Calculations on a (010) slab of Ga3P2As (space group Imm2) (17.8 Å slab) with revPBE yield a calculated smallest direct gap of 1.462 eV.
With r2SCAN meta-GGA, we obtain for SrCaTiSnO6 (space group Pmmm) a calculated band gap of 3.31 eV.
Calculations on tantalum(IV) selenide (TaSe2) (space group C2/m) with DFT (PBE) yield a density of states within about 0.2 eV of the Fermi level of 0.415 states/eV per atom.
With r2SCAN meta-GGA, we obtain for a (010) slab of PtPd5Si3 (space group Amm2) (16.7 Å slab) a work function of 4.67 eV.
With WC, we obtain for the point defect V_Cr^{0} in La2CrAlO6 (space group R-3) (40 atoms/cell) a calculated widest gap near the Fermi level of 1.116 eV and a calculated gap between filled and empty levels of 0.000 eV.
Calculations on HfPt2Se5Te (space group Cm) with r2SCAN+D3(BJ) (remark: doubtful: the gap is so narrow that the bands may be crossed or inverted) yield a calculated band gap of 0.12 eV.
Calculations on calcite-type lutetium orthoborate with DFT (PBE) yield a formation energy of -3.16 eV/atom.
Calculations on In4Al2N4AsP (space group Cm) with r2SCAN meta-GGA yield a formation energy of -0.36 eV/atom.
Calculations on a neutral S-on-W antisite in WMoS4 (space group R3m) (24-atom cell, from the pure elements) with DFT (PBE) (remark: doubtful: it includes the strain energy of another functional's geometry) yield a formation energy of 6.81 eV.
With DFT-LDA, we obtain for Ge4S2SeTe (space group Pm) (remark: doubtful) a mean electron effective mass of 0.23 m_e.
With optB88-vdW, we obtain for a two-dimensional crystal of SiSSe (space group P3m1) (N = 2 layers) (remark: doubtful) an electron affinity of 5.78 eV.
With revPBE, we obtain for YSc2AlN4 (space group I-4m2) (remark: doubtful: it includes the strain energy of another functional's geometry) an energy of mixing from YSc3N4 and YAl3N4 in the I4/mmm structure of 69.39 meV/atom.
With DFT (PBEsol), we obtain for a (11-20) slab of InAuSb2 (space group P3m1) (8.6 Å slab) (remark: doubtful) a density of states within about 0.2 eV of the Fermi level of 0.104 states/eV per atom.
With DFT (PBEsol), we obtain for the point defect K_i^{0} in dipotassium pentafluoroaluminate (K2AlF5) (space group P4/mmm) (supercell size: 32 atoms, reference: pure elements) a formation energy of 1.37 eV.
Calculations on ZrTiSiGe (space group P21/m) with PET-MAD-S 1.6 (machine-learned potential) yield a shear modulus (Hill average) of 75.40 GPa and a Young's modulus (Hill average) of 188.5 GPa.
With r2SCAN+D4, we obtain for In4Te2SeS (space group Cm) (remark: doubtful: it includes the strain energy of another functional's geometry) a formation energy of -0.55 eV/atom.
With PBE+D3(BJ), we obtain for the point defect Al_In^{0} in InAl3N4 (space group P3m1) (supercell size: 32 atoms, reference: pure elements) (remark: doubtful: it includes the strain energy of another functional's geometry) a formation energy of -3.42 eV.
With r2SCAN+rVV10, we obtain for the point defect N_O (site 4 of 4) in GeSi3O8 (space group P2/m) (12.5% N substitution) a net spin moment of the cell of 1 μB and a largest spin moment on one atom of 0.600 μB.
With r2SCAN meta-GGA, we obtain for Th4CdCu (space group I422) a volume of 27.6 Å³/atom.
With MACE-MPA-0 (machine-learned potential), we obtain for HfTa3Se8 (space group Pmmm) a highest zone-centre vibration of the computed cell of 227.7 cm⁻¹.
Calculations on a (11-20) slab of WC-type molybdenum monophosphide (11.2 Å slab) with DFT (PBEsol) yield a surface energy of 2.71 J/m2.
With HSE06 hybrid DFT, we obtain for a (110) slab of hafnium(IV) silicate (HfSiO4) (space group F-43m) (5.9 Å slab) a calculated smallest direct gap of 6.133 eV.
Calculations on RuNiSi4 (space group P4/mmm) with r2SCAN meta-GGA yield a density of states within about 0.2 eV of the Fermi level of 0.360 states/eV per atom.
Calculations on a (11-20) slab of O3-sodium cobalt oxide (space group R-3m) (10.1 Å slab) with WC yield a calculated band gap of 0.00 eV.